* MoSeTe in Pm: rVV10 hole effective mass (harmonic mean over directions) 1.314 m_e, G_Hill 24.36 GPa, modulus of elasticity (Hill average) 61.11 GPa, Voigt-Reuss-Hill Poisson ratio ν_VRH 0.254
* CuAl2BiSe2 in I-4m2: mBJ hole effective mass (harmonic mean over directions) 0.241 m_e
* RbNaCdTe2 in I-4m2: mBEEF hole effective mass (harmonic mean over directions) 0.573 m_e
* Cs3RbPb4Br12 in Pm: DFT (r2SCAN) hole effective mass (harmonic mean over directions) 1.547 m_e, maximum zone-centre phonon frequency ω_max of the modelled cell 148.8 cm⁻¹, energy relative to the composition-weighted average of CsPbBr3 and RbPbBr3 in their Pnma forms 0.148 meV per atom
* MgZn4SSe4 in R3m: PBEsol+U hole effective mass (harmonic mean over directions) 0.342 m_e
* Cd2MgS2Te in P3m1: PBEsol+D3 (remark: doubtful: the gap is so narrow that the bands may be inverted) hole effective mass (harmonic mean over directions) 0.210 m_e
* CaMg5P4 in P-3m1: mBEEF hole effective mass (harmonic mean over directions) 0.407 m_e
* Rb3Li2I5 in Immm: AK13 hole effective mass (harmonic mean over directions) 1.554 m_e
* LiHfPtGa in F-43m: DFT (LDA) hole effective mass (harmonic mean over directions) 0.640 m_e
* NaLiMgSe2 in I-4m2: TM hole effective mass (harmonic mean over directions) 0.768 m_e
* MgCdZn2S4 in P-42m: DFT (r2SCAN) hole effective mass (harmonic mean over directions) 0.479 m_e
* Cu2TlAlSe2S2 in P1: hybrid DFT (HSE06) hole effective mass (harmonic mean over directions) 0.402 m_e, energy relative to the composition-weighted average of Cu2TlAlSe4 and Cu2TlAlS4 in their I-4 forms 3.221 meV per atom
* Al3GaSiO8 in Cm: r2SCAN+D3(BJ)-ATM (remark: doubtful) hole effective mass (harmonic mean over directions) 4.992 m_e
* Cs2Sb2OTe3 in P1: DFT (r2SCAN) hole effective mass (harmonic mean over directions) 0.904 m_e
* Zn6SSeTe4 in P3m1: DFT-PBEsol hole effective mass (harmonic mean over directions) 0.233 m_e, G_Hill 24.81 GPa, modulus of elasticity (Hill average) 64.67 GPa, second-order elastic constant C11 88.95 GPa, second-order elastic constant C12 40.16 GPa
* PdSe2Br2Cl4 in P-1: rVV10 hole effective mass (harmonic mean over directions) 1.519 m_e, G_Hill 4.88 GPa, modulus of elasticity (Hill average) 13.23 GPa, Voigt-Reuss-Hill Poisson ratio ν_VRH 0.357